Crystal  Symmetry  Case  Theory  Ionization potential [eV]
M-yttrium orthotantalate  C2/c, No. 15  (1 1 0) surface, 14.2-Å-thick slab  HSE06  6.25
magnesium zirconium nitride (MgZrN2)  -  (001)-oriented film, ~11 Å thick ({11-20} of the parent hexagonal lattice), outermost Mg replaced by Ca  r2SCAN  3.10